DFT results

We ran r²SCAN on a Sr substitutional on La in a sheet of LaTlI (1 in 8) (remark: doubtful) and found that its work function φ is 4.29 eV. We ran r²SCAN on the (110) orthorhombic Fe4PtNi surface (space group Pmmm, #47) (4.2 Å film) (remark: doubtful) and found that its work function φ is 4.64 eV. We ran r²SCAN on the (001) monoclinic PtNiZn3 surface (space group C2/c, #15) (4.3 Å film) and found that its work function φ is 4.62 eV. We ran r2SCAN+SOC on the (11-20) hexagonal SrPtSb surface (space group P-6m2, #187) (11.3 Å film) and found that its work function φ is 3.81 eV. When the (101) tetragonal Sc2PdCu2 surface (space group P4/mbm, #127) (12.3 Å film) is calculated with r2SCAN+rVV10, the work function φ is 3.29 eV. When the (001) orthorhombic NbNi3 surface (space group Pmmn, #59) (4.5 Å film) is calculated with HSE06, the work function φ is 4.14 eV. We ran optB88-vdW on the (100) tetragonal BaCuAs surface (space group I4_1md, #109) (11.0 Å film) and found that its work function φ is 3.29 eV. We ran HSE03 on the (100) monoclinic Pd8Al2Sb surface (space group C2/m, #12) (6.6 Å film) and found that its work function φ is 4.53 eV. We ran HSE06 on a (100)-cut slab of Fe2Co3Ni2 (about 8 Å thick (on the ordered crystal's own axes), with Mn for the outermost Fe) and found that its work function φ is 3.73 eV. We ran r²SCAN on the (11-20) hexagonal Pd2AsTe surface (space group P-6m2, #187) (4.0 Å film) and found that its work function φ is 4.73 eV. We ran vdW-DF-cx on the (100) orthorhombic Zr3CoGe2 surface (space group Pnma, #62) (10.6 Å film) and found that its work function φ is 4.11 eV. When the (101) surface of SrCoZnP (space group P4/nmm) (3.5 Å film) is calculated with r²SCAN (remark: doubtful), the work function φ is 4.07 eV. When the (001) cubic SrPtIn surface (space group P2_13, #198) (3.5 Å film) is calculated with r²SCAN, the work function φ is 3.64 eV. When a (110) film of Co5Pt4 (about 11 Å thick ({100} on the underlying cubic axes)) is calculated with HSE06, the work function φ is 4.87 eV. We ran LDA on the (010) monoclinic Sc2AgGa2 surface (space group C2/m, #12) (4.2 Å film) and found that its work function φ is 4.14 eV. When the (100) monoclinic Mn2Pd6Ag surface (space group C2/m, #12) (4.1 Å film) is calculated with PBEsol (remark: not the ground state), the work function φ is 4.52 eV. We ran HSE06 on a (110) film of Hf5RuRh4 (about 9 Å thick, with Co for the outermost Rh) and found that its work function φ is 4.03 eV. When the (100) tetragonal BaAgGaGe2 surface (space group I-4m2, #119) (6.9 Å film) is calculated with LDA, the work function φ is 3.72 eV. We ran LDA on the (100) tetragonal CaMgP surface (space group I4/mmm, #139) (10.2 Å film) and found that its work function φ is 3.62 eV. When the (100) orthorhombic TiPtSi2 surface (space group Pmn2_1, #31) (8.0 Å film) is calculated with PBEsol, the work function φ is 4.45 eV. We ran HSE06 on the (010) monoclinic La3Pt4Ge2 surface (space group C2/m, #12) (6.5 Å film) and found that its work function φ is 3.64 eV. We ran r²SCAN on the (10-10) surface of Ti2Co3Si (space group P63/mmc) (4.1 Å film) and found that its work function φ is 4.14 eV. When the (100) tetragonal V7Ge surface (space group I4/mmm, #139) (8.4 Å film) is calculated with r²SCAN, the work function φ is 4.60 eV. When the (110) surface of Co (space group Fm-3m) (6.1 Å film) is calculated with PBEsol, the work function φ is 4.62 eV. Experiment gives Co (fcc, Fm-3m) a work function of 5 eV.